Within HSE06-D3(BJ)//r2SCAN+rVV10, the ligand transfer F* + SOCl2 → Cl* + SOFCl, which hands Cl to a top Zr atom (originally bonded to 5 F and 3 O) on fluorinated monoclinic ZrO2(-111), with 18.0 F per nm² (1.33 nm² cell) (remark: r2SCAN+rVV10 missed its lab check on barriers; a lower path may exist; the barrier may be largely the molecule's release from another site; the products lie above the transition state; the saddle covers only part of the step; the saddle may be that of another motion; the starting site has a lower form; the surface is metastable, as it has a lower form) is found to have an intrinsic barrier from the adsorbed state of 0.93 eV and a saddle-point energy relative to the separated reactants of 0.05 eV.

The reaction O-H* + O-SiH(NMe2)2* → (O)2SiH(NMe2)* + HNMe2 (later ligand exchange; following O-H* + SiH(NMe2)3 → O-SiH(NMe2)2* + HNMe2; the grafted Si is bonded to one O of the surface) on Si(100)-(2×1) with one Si–OH and one Si–H on every dimer (same-side OH ordering along the row) (1.18 nm² supercell) was studied in HSE06-D3(BJ)//r2SCAN+rVV10 (remark: r2SCAN+rVV10 missed its lab check on barriers; may be largely strain), where its activation energy Ea equals 0.99 eV and its reverse barrier from the adsorbed products equals 0.96 eV.

Within HSE06-D3(BJ)//r2SCAN+rVV10, the etch step HCl(g) → Cl (on 1 Ga) + H (on 1 O) (HCl splitting its H-Cl bond, starting over Ga and O) on fluorinated β-Ga2O3(010) slab with a terminal F density of 2.9 nm⁻² and a bridging F density of 8.7 nm⁻² (1.37 nm² surface cell) (remark: not checked against measurements; the surface is metastable, as it has a lower form) is found to have a ΔE‡ relative to the adsorbed reactants of 0.52 eV, a saddle-point energy relative to the separated-reactant asymptote of -0.10 eV and a back-reaction barrier of 0.54 eV.

The reaction O-H* + SiMe3(NMe2) + NH3 → O-SiMe3* + HNMe2 + NH3 (first ligand exchange) on SiO2(101) surface (α-cristobalite) bearing 4.9 OH/nm² as single silanols (1.63 nm² surface cell) was studied in rev-vdW-DF2//r2SCAN+rVV10 (remark: r2SCAN+rVV10 missed its lab check on barriers; the saddle covers only part of the step), where its highest minimum-to-saddle barrier equals 0.95 eV, its ΔETS with reactants at infinite separation as reference equals -0.60 eV and its reverse barrier (largest rise from a minimum to a saddle) equals 1.49 eV.